Computed values

Q: What does DFT (r2SCAN) give for Ge substituting for C (site 3 of 7) in Ti3Si4C7 (R3m) (14.3% Ge)?
A: The a-axis lattice constant is 3.203 Å, the c lattice constant is 59.59 Å, the average distance from the dopant site to its 4 nearest neighbors is 2.482 Å and the atomic volume change ΔΩ/Ω_0 is 9.691 %.

Q: What does DFT-PBEsol give for the Br_O defect in C1 N2 O1 Sn2 (#56) (1 in every 8 substituted)?
A: The calculated maximum bandgap in the neighbourhood of the Fermi energy is 0.556 eV and the calculated E_gap (HOMO-LUMO) is 0.119 eV.

Task: estimate the DFT (r2SCAN) result for the neutral Sb_Pd defect (site 3 of 3) in As1 La2 Pd4 Sb3 (#115) (30-atom cell, μ_i = μ_i(pure element)).
Answer: formation energy 3.09 eV

Q: What does DFT (LDA) give for a sheet of ScTeI (Pmmn) (2 layers) (remark: doubtful)?
A: The m_e* is 0.61 mₑ.

Task: estimate the DFT-PBEsol result for a (100)-oriented surface of W-Ru compound WRu3 (#139) (5.7-Å-thick slab).
Answer: workfunction 4.83 eV

Task: estimate the HSEsol result for barium hafnium nitride (BaHf3N4) (#194).
Answer: electronic DOS in a window of about ±0.4 eV centered on the Fermi energy 0.229 states/eV per atom

Q: What does DFT (r2SCAN) give for a (110)-oriented surface of Nb-Rh compound NbRh (#51) (3.7-Å-thick slab)?
A: The workfunction is 3.89 eV.

Task: estimate the hybrid DFT (HSE06) result for the neutral Va_C defect (site 2 of 6) in hafnium tantalum vanadium carbide (Hf2Ta3VC6) (#156) (48-atom cell, μ_i = μ_i(pure element)) (remark: doubtful: it includes the strain energy of another functional's geometry).
Answer: formation energy 1.20 eV

Task: estimate the DFT (LDA) result for a (10-10)-oriented surface of Y-Pt-Ag-In compound Y3Pt2AgIn3 (#189) (6.7-Å-thick slab).
Answer: workfunction 3.64 eV

Task: estimate the vdW-DF2 result for a neutral Pd vacancy (site 2 of 3) in Ba2Pd4AuSb3 (P-4m2) (30-atom cell).
Answer: electronic DOS in a window of about ±0.4 eV centered on the Fermi energy 0.517 states/eV per atom

Q: What does HSEsol give for a (001)-oriented surface of alpha-PbCl2-type MnF2 (10.3-Å-thick slab) (remark: not the ground state; doubtful: the cells may differ in a second way, such as a distortion that only some of them made, so their differences needn't come from the stated change)?
A: The E_vac − E_VBM is 7.42 eV.

Q: What does DFT-PBEsol give for the (11-20) surface of CoPt (R3m) (6.7 Å film)?
A: The electronic DOS in a window of about ±0.2 eV centered on the Fermi energy is 1.233 states/eV per atom, the spin polarization near E_F is -42.25 % and the largest local magnetic moment (spin contribution) is 2.070 Bohr magnetons.